Calculated properties

| crystal | space group | theory | remark | result |
|---|---|---|---|---|
| V3CuSe5 | P1 | r²SCAN+rVV10 | - | maximum magnetic moment on an individual atom 1.88 μB; J_s 0.33 T; absolute spin polarisation at the Fermi level 100 %; ferromagnetic stabilization energy relative to the lowest competing magnetic order 46.6 meV per magnetic atom |
| Be3Eu4Si3F2 | R3m | r²SCAN | the magnetic order is undecided | maximum magnetic moment on an individual atom 6.75 μB; J_s 1.45 T; absolute spin polarisation at the Fermi level 96 %; ferromagnetic stabilization energy relative to the lowest competing magnetic order 0.0 meV per magnetic atom |
| Mn2O5P | C2/c | r²SCAN+rVV10 | - | maximum magnetic moment on an individual atom 4.12 μB; J_s 0.00 T; ferromagnetic stabilization energy relative to the lowest competing magnetic order -57 meV per magnetic atom |
| CrNiLa2O6 | P-1 | r²SCAN | - | maximum magnetic moment on an individual atom 1.75 μB; J_s 0.40 T; ferromagnetic stabilization energy relative to the lowest competing magnetic order 11 meV per magnetic atom |